We ran r2SCAN+rVV10 on the band of the O-H stretch of hydrogen-bonded OH bonded to Ge (one mode per cell) at the reacting site after the step Ge-O-H* + HfCl4 → Ge-O-HfCl3* + HCl (earlier: GeCl4 binds at O-H and loses Cl as HCl, then H2O replaces the grafted group's Cl with OH, releasing HCl (three times)) on α-cristobalite SiO2(101) surface with 4.9 single silanol groups per nm² (1.6 nm² cell) (remark: such values missed their lab check in r2SCAN+rVV10; the product may have lower forms; rough for a hydrogen-bonded group) and found that its anharmonic wavenumber (Morse estimate) is 3022 cm-1.